ωB97M-V/SMD//B3LYP-D4 predicts that the second intermediate in the aqueous cleavage of the Ge-O bond of GeCl2(OH)-OGeH3 (a cluster model of GeO2) by HF2⁻ (3 further explicit waters, etchant at 1 mol/L, associative path; at this point: adduct) has a Wiberg bond index (WBI) for the Ge-O bond to the departing group of 0.45, an intrinsic atomic orbital partial charge on the central germanium atom of 1.50 e and a q_IAO(leaving O) of -0.78 e.
r2SCAN-D4/SMD//B3LYP-D4 with 12 explicit outer waters predicts that the formation of the [Sb(C6H4O2)(OH)2]⁻ anion by H⁺ release from aqueous [Sb(C6H4O2)(OH)(H2O)] (ligand, in any protonation state: catecholate) (remark: the same calculation in ωB97M-V/SMD missed its lab check; the method's mean absolute error on like measurements is 2.6 log units) has a pKa (25 °C) of 4.2.
rev-vdW-DF2 gives the reaction Ni(tmeda)Cl2* → Ni(CH3N(CH2)CH2CH2N(CH3)CH3)Cl2* + H* on Ni/Si-terminated NiSi(111) (tmeda: tetramethylethylenediamine) (remark: it probably has a faster way to split) a r(C···H) of the scissile bond in the transition structure of 1.63 Å, a ν_imag of the transition state (magnitude, slab frozen) of 1008 cm^-1, a net QTAIM charge on the adsorbate in the transition state of -0.86 e and a ZPE correction to the forward barrier of -0.17 eV.
r2SCAN + transition-state theory with a kT/h prefactor gives a Si dangling bond (backed by two Si and one Ge, a centre of the Pb family) near the interface of SiO2 on Si0.75Ge0.25(001) strained to Si (0.9 Å into the Si0.75Ge0.25 from interface 1, total charge 0, reaction: Si-Cl + H2O → Si-OH + HCl) (remark: one path at one site in one model; not checked against measurements) a decadic logarithm of the forward rate constant in 1/s, corrected for zero-point energy, at 125 °C of 4.8, a decadic logarithm of the forward rate constant in 1/s, corrected for zero-point energy, at 400 °C of 8.4, a log10 of the ZPE-corrected reverse rate constant in s⁻¹ at 125 °C of 9.3 and a log10 of the ZPE-corrected reverse rate constant in s⁻¹ at 400 °C of 11.0.